Calculated properties

* YbMgPb in #62: r²SCAN bulk modulus 44 GPa
* SrCoS2 in Cmcm: r2SCAN+rVV10 volume 21 Å³ per atom